DFT results

## InGaZnO4 (amorphous, quench rate = 3 K/ps), O atom (bonded to 1 In, 1 Ga and 1 Zn; to 1 In, 2 Ga and 1 Zn without the defect; 1.93 Å from the defect) at an O vacancy (charge +2; the missing O was bonded to 1 Ga and 2 Zn; nearest metals Ga at 2.0 Å, Zn at 2.1 Å, Zn at 2.7 Å, Ga at 3.1 Å and Ga at 3.1 Å)
DFT (r2SCAN) results
remark: such values missed their lab check; a learned potential made the glass; the structure isn't a minimum in HSE06; includes a lasting rearrangement of the glass; the sign means little, as η is near 1
¹⁷O quadrupolar coupling constant C_Q: -4.16 MHz
asymmetry parameter η of the electric field gradient tensor: 0.97